{"compound": "rhombohedral RuNbCN", "space_group": "#160", "method": "PET-OMat-S (machine-learned potential)", "C11 [GPa]": 496.1, "C12 [GPa]": 211.9, "C13 [GPa]": 136.9, "C33 [GPa]": 217.3, "C44 [GPa]": -20.82}
{"compound": "LaAu2B2", "space_group": "I4/mmm", "method": "PBEsol", "remark": "doubtful: the cell is unstable against strain in DFT", "C11 [GPa]": 87.31, "C12 [GPa]": 222.3, "C13 [GPa]": 118.0, "C33 [GPa]": 219.7, "C44 [GPa]": 60.85}
{"compound": "tetragonal CsZnPS4", "space_group": "#82", "method": "PET-OMat-S+D3(BJ) (machine-learned potential)", "remark": "doubtful: the cell is unstable against strain in DFT", "C11 [GPa]": 50.50, "C12 [GPa]": 22.20, "C13 [GPa]": 23.98, "C33 [GPa]": 24.93, "C44 [GPa]": -75.13}
{"compound": "cubic PtCu2Al", "space_group": "#225", "method": "PBEsol", "remark": "doubtful: the cell is unstable against strain in DFT", "C11 [GPa]": 167.7, "C12 [GPa]": 193.5, "C44 [GPa]": 93.75}
{"compound": "tetragonal Pb", "space_group": "#141", "method": "PBEsol", "remark": "doubtful: the cell is unstable against strain in DFT", "C11 [GPa]": -68.58, "C12 [GPa]": 177.2, "C13 [GPa]": 26.13, "C33 [GPa]": 81.71, "C44 [GPa]": 3.75}
{"compound": "LiGa2Sn", "space_group": "Fm-3m", "method": "PBEsol", "remark": "doubtful: the cell is unstable against strain in DFT", "C11 [GPa]": 26.04, "C12 [GPa]": 53.60, "C44 [GPa]": 2.35}
{"compound": "rhombohedral CaCAs2", "space_group": "#166", "method": "SevenNet-l3i5 (machine-learned potential)", "remark": "doubtful: it relaxed to a cell whose proportions differ from the given one's by over 8%", "C11 [GPa]": 33.54, "C12 [GPa]": 24.26, "C13 [GPa]": 30.08, "C33 [GPa]": 64.17, "C44 [GPa]": -0.85}
{"compound": "LaZn", "space_group": "Pm-3m", "system": "at 4 GPa", "method": "PET-OMAD-S (machine-learned potential)", "C11 [GPa]": 57.27, "C12 [GPa]": 72.67, "C44 [GPa]": 37.42}
{"compound": "rhombohedral CaGeN2", "space_group": "#166", "method": "PBEsol", "remark": "doubtful: the cell is unstable against strain in DFT", "C11 [GPa]": 89.09, "C12 [GPa]": 33.25, "C13 [GPa]": 46.37, "C33 [GPa]": 218.3, "C44 [GPa]": -8.62}
{"compound": "rhombohedral NaPCO", "space_group": "#160", "method": "PBEsol", "remark": "doubtful: the cell is unstable against strain in DFT", "C11 [GPa]": 10.48, "C12 [GPa]": 5.04, "C13 [GPa]": 11.43, "C33 [GPa]": 41.28, "C44 [GPa]": -19.42}
{"compound": "trigonal PdAuSiSb", "space_group": "#156", "method": "PET-OMAD-S (machine-learned potential)", "remark": "doubtful: the cell is unstable against strain in DFT", "C11 [GPa]": 143.4, "C12 [GPa]": 101.9, "C13 [GPa]": 104.9, "C33 [GPa]": 161.5, "C44 [GPa]": -18.16}
{"compound": "rhombohedral Y2ScGaN4", "space_group": "#166", "system": "at the lattice parameters of Y2ScInN4", "method": "PET-OMAD-S (machine-learned potential)", "C11 [GPa]": 250.2, "C12 [GPa]": 114.1, "C13 [GPa]": 57.60, "C33 [GPa]": 294.3, "C44 [GPa]": 29.48}
{"compound": "trigonal RuIrAgTi", "space_group": "#156", "method": "PET-MAD-S 1.6 (machine-learned potential)", "C11 [GPa]": 261.3, "C12 [GPa]": 133.1, "C13 [GPa]": 138.9, "C33 [GPa]": 276.4, "C44 [GPa]": -26.53}
{"compound": "rhombohedral TiMoC", "space_group": "#160", "method": "PBEsol", "remark": "doubtful: the cell is unstable against strain in DFT", "C11 [GPa]": 351.2, "C12 [GPa]": 112.0, "C13 [GPa]": 165.2, "C33 [GPa]": 314.0, "C44 [GPa]": -39.74}
{"compound": "cubic AlGa2", "space_group": "#225", "method": "r2SCAN", "C11 [GPa]": 65.62, "C12 [GPa]": 58.33, "C44 [GPa]": -0.75, "Drude ħω_p (rms average over x, y and z) [eV]": 9.358, "direction-averaged ρλ [10⁻¹⁶ Ω m²]": 8.004}
{"compound": "cubic LaAl6", "space_group": "#221", "method": "LDA", "remark": "doubtful: the cell is unstable against strain in DFT", "C11 [GPa]": 96.43, "C12 [GPa]": 13.07, "C44 [GPa]": -23.70}